PBE gives Cs3O4P (#59) a ρ of 4.45 g/cm3, a decomposition energy (negative if stable) of 13 meV atom⁻¹ and a cohesive energy Ec of 4.38 eV atom⁻¹. r2SCAN gives NaGaH3 (C2/m) a mass loss as H2 in the first decomposition step of 2.37 %. r2SCAN predicts that CrO6Rh2V (#146) has a magnetization M of 0.5 μ_B/atom. r2SCAN+rVV10 predicts that CsHO4S (#2) has a magnetization M of 0.0 μ_B/atom.